| Formula | Space group | Case | Method | Remark | Result |
|---|---|---|---|---|---|
| D022 TaNi3 | - | -1.2% biaxial strain in the (100) plane | EAM (force field) | - | strain-induced change in total energy 2.626 meV per atom; mean in-plane stress σ∥ (positive = tensile) -3.027 GPa |
| tetragonal CsMg4PAs2 | P4/mmm, no. 123 | - | vdW-DF3-opt1 | without LO-TO splitting | highest optical phonon frequency at Γ 319 1/cm |
| ScAgSe2 | R3m | +3% uniaxial strain along [0001], other dimensions held | r2SCAN | without LO-TO splitting | highest optical phonon frequency at Γ 275 1/cm |
| rhombohedral MgCd2ZnO4 | R3m, no. 160 | - | r2SCAN | - | atomic volume 14 Å³ per atom |